Simulation summary

Formula; Case; Functional; Remark; Al 2p3/2 binding energy (referenced to the vacuum level of the adsorbate-free surface, calibrated to one measured line) [eV]
bare a-Al2O3; "surface Al atom (bonded to 3 O, and to C of the adsorbate; level with the adsorbate-free surface's top heavy atom) beside reacted SiMe3(NMe2) (split into C4H12NSi (on Al and O) and CH3 (on Al)), coverage 0.90 per nm²"; PBEsol ΔSCF on r2SCAN+rVV10 geometries; "its lab check passed, but had no case like this; one small patch, and a learned potential made the glass; its calibration, in a metal, may not carry over; other products may be lower"; 78.83